Calculated properties

Crystal; Case; Functional; G₀W₀(r²SCAN) bandgap [eV]; Minimum spin-conserving direct band gap (r2SCAN+G0W0) [eV]; CBM spin splitting (G0W0, r²SCAN starting point) [eV]; Energy separation between the spin-up and spin-down valence band maxima in single-shot GW starting from r2SCAN [eV]
tetragonal perovskite PbVO₃; start: r²SCAN; G0W0@r2SCAN; 2.23; 2.41; 0.00; 0.00